Crystal & System & Theory & Remark & Result \\
\hline
Ga-substituted wurtzite Al$_{0.67}$Sc$_{0.33}$N (8.33% cation-site substitution) & (0001) film at -1% biaxial strain, one quasi-random Al28Sc16Ga4N48 cell & PBEsol & the same calculation in r2SCAN+rVV10 missed its lab check & electronic dielectric constant in the basal plane 5.48; ion-clamped dielectric constant parallel to c 5.77 \\
3C-silicon carbide & W at the Si position (W$_{Si}$), charge +2, no free-carrier scattering, 1e20 defects/cm³ & PBEsol (partly with r2SCAN force constants) + T-matrix and Boltzmann transport & the same calculation in r2SCAN missed its lab check on dopants that give free carriers; from a small supercell, whose images affect the defect strongly & average phonon-defect relaxation rate 1/τ at 2 THz, mass mismatch only 3.9 ns⁻¹; average phonon-defect relaxation rate 1/τ at 3 THz, mass mismatch only 55 ns⁻¹; average phonon-defect relaxation rate 1/τ at 4 THz, mass mismatch only 720 ns⁻¹; average phonon-defect relaxation rate 1/τ at 6 THz, mass mismatch only 120 ns⁻¹; average phonon-defect relaxation rate 1/τ at 8 THz, mass mismatch only 65 ns⁻¹; average phonon-defect relaxation rate 1/τ at 12 THz, mass mismatch only 68 ns⁻¹ \\